Simulation summary

| compound | symmetry | case | functional | remark | result |
|---|---|---|---|---|---|
| RbMgBi | P4/nmm | - | DFT-HSE06 | - | computed band gap E$_g$ 0.88 eV |
| CoIr$_3$Zr$_4$ | Pm | - | DFT-r2SCAN | - | average volume per atom 17.8 Å^3/atom |
| NiZr$_6$Cl$_{15}$ | Im$\bar{3}$m | Cl-site S (site 1 of 2), 1 in 30 | BEEF-vdW | - | electronic density of states near the Fermi level (within about 0.4 eV) 0.319 states/eV per atom |
| Nb$_3$Ta$_{10}$ | P$\bar{1}$ | (010)-oriented surface, 10.8 Å film | DFT-HSE06 | doubtful: it includes the strain energy of another functional's geometry | surface energy γ 2.87 J/m^2 |
| Co$_6$MnP$_4$ | P$\bar{6}$m2 | - | DFT-HSE06 | doubtful: it includes the strain energy of another functional's geometry | E$_f$ -0.43 eV atom⁻¹ |
| Y$_2$SiI$_2$ | R$\bar{3}$m | - | rev-vdW-DF2 | - | electronic density of states near the Fermi level (within about 0.4 eV) 0.220 states/eV per atom |
| Zn$_6$Ir$_3$Mg$_2$ | C2/m | - | DFT-HSE06 | - | electronic density of states near the Fermi level (within about 0.4 eV) 0.307 states/eV per atom |
| Al$_2$Ga$_4$PAs$_5$ | P1 | neutral Al monovacancy (site 1 of 2), 24-atom cell, from the pure elements | PET-MAD-S 1.6 (machine-learned potential) | - | ΔE$_f$ 4.17 eV |
| GaZn$_2$Ag | P4/mmm | - | mBEEF | doubtful: it includes the strain energy of another functional's geometry | E$_f$ 0.00 eV atom⁻¹ |
| Ni$_6$Sc$_2$Si | - | (100) surface slab, about 8 Å thick (on the ordered crystal's own axes), with Pt for the outermost Ni | DFT-PBEsol | - | average nearest-neighbor distance 2.369 Å; vertical distance between the top and bottom atoms 7.881 Å; first-neighbor distance from a substitutional site to the film's host atoms 2.347 Å |
| PtNaRbF$_6$ | P312 | neutral interstitial Ar, 27-atom cell, from the pure elements | DFT (LDA) | doubtful: it includes the strain energy of another functional's geometry | ΔE$_f$ 0.11 eV |
| Cr$_2$Ti$_2$CN$_3$ | R$\bar{3}$m | (11$\bar{2}$0)-oriented surface, 4.4 Å film | DFT-PBEsol | - | surface energy γ 2.71 J/m^2 |